Simulation summary

- alpha-aluminium trifluoride, Sb replacing Al: r2SCAN with HSE06 band edges (remark: the host's gap may be too narrow) ε(+1/0) − E_v 4.18 eV, E_c − ε(+1/0) 6.34 eV, ε(0/-2) − E_v 9.18 eV, E_c − ε(0/-2) 1.34 eV
- a vacancy of O in free-standing monolayer BiOCl: DFT-HSE06 (remark: one charge is never the lowest in HSE06 (negative U); such values missed their lab check) ε(0/-1) − E_v 3.78 eV, E_c − ε(0/-1) -0.01 eV, (0/-1) transition level referenced to vacuum -4.40 eV, ε(-1/-2) − E_v 3.33 eV, E_c − ε(-1/-2) 0.44 eV, (-1/-2) transition level referenced to vacuum -4.85 eV